formula; space group; case; theory; result; measured
Ba12Ni11O33; R32; -; r2SCAN+U; ΔEf -1.9 eV per atom; -
Mg₃BiN; P6₃/mmc; -; DFT-r2SCAN; "ρ_calc 5.21 g/cm^3; E_coh per atom 2.96 eV per atom; DOS at the Fermi level 0.159 per eV per atom"; -
gallium orthoarsenate; Cmmm; temperature: 300, grain: 20; DFT-r2SCAN; "phonon thermal conductivity κph in the direction where it is highest, from the Boltzmann equation with r2SCAN at 300 K 40.92 W m⁻¹ K⁻¹; direction-averaged phonon thermal conductivity of the isotopically pure crystal at 300 K from the Boltzmann transport equation with r2SCAN 30.41 W m⁻¹ K⁻¹; proportion of heat-carrying phonon scattering due to four-phonon interactions in an r2SCAN BTE calculation at 300 K 9.0 %; phonon mean free path at which the normalized cumulative κL reaches 0.5 (BTE with r2SCAN, T = 300 K) 48.3 nm; lattice thermal conductivity along the a axis at 300 K from the Boltzmann transport equation with r2SCAN 36.87 W m⁻¹ K⁻¹; b-axis lattice thermal conductivity at 300 K from the Boltzmann transport equation with r2SCAN 12.53 W m⁻¹ K⁻¹"; -
Mg3As2I12; P622; -; DFT-HSE06; magnetic moment 0.0 μ_B/atom; -
(SF3)(BF4); R3m; -; the Bethe-Salpeter equation for an X-ray absorption spectrum (on r2SCAN's bands); BSE-calculated cross-section σ at the first peak of the sulfur K-edge NEXAFS spectrum 1.47 Mb; -
BaLaTi₂O₅N(210) surface; Pmc2₁; -; DFT-r2SCAN; surface energy γ 1.1 J/m²; -
rhenium(IV) oxide; Pbcn; -; r2SCAN+rVV10; ΔEf -1.7 eV per atom; formation enthalpy = -449 kJ/mol, or -1.55 eV/atom (orthorhombic, 298 K)
Gd₂ZrO₅; Cmcm; -; DFT-r2SCAN; "maximum on-site magnetic moment 6.83 Bohr magnetons; magnetization 0.00 T; energy gain of the FM state over the most stable alternative spin configuration -4 meV per magnetic atom"; -
Sr₂NiH₆; Cmce; -; DFT-r2SCAN; magnetic moment 0.0 μ_B/atom; -
BaAgCuAlSe₄; I4̄; -; r2SCAN+rVV10; volume per atom 25 Å^3/atom; -
MgHgCd; I4mm; -; r2SCAN+rVV10; "degree of current spin polarization (negative when minority-spin dominated) 0.00 %; r.m.s. velocity on the Fermi surface 12.12 10⁵ m/s; ωp,min over all directions 4.81 eV; ρλ product 13.4 10⁻¹⁶ Ω m²; resistivity times electron mean free path along the axis where the product is smallest 11.1 10⁻¹⁶ Ω m²; ρλ figure of merit along the least favorable axis 23.2 10⁻¹⁶ Ω m²"; -
CaBe₂O₃; P6̄2m; -; DFT-HSE06; "computed smallest direct gap 6.01 eV; ρ_calc 2.68 g/cm^3; energy above the lowest-energy combination of other phases 61 meV per atom"; -
Mg₂TaN₂; P3̄m1; -; r2SCAN+rVV10; magnetic moment 0.0 μ_B/atom; -
La₃CuN₃(110) surface; P4/mmm; -; DFT-r2SCAN; workfunction 1.8 eV; -
Li₄AgAuSb₂; P4̄m2; -; DFT-r2SCAN; "ρ_calc 6.70 g/cm^3; energy above the lowest-energy combination of other phases 20 meV per atom; E_coh per atom 2.75 eV per atom; DOS at the Fermi level 0.01 per eV per atom"; -
BaHg₅(101̄0) surface; P6/mmm; -; DFT-r2SCAN; surface energy γ 0.4 J/m²; -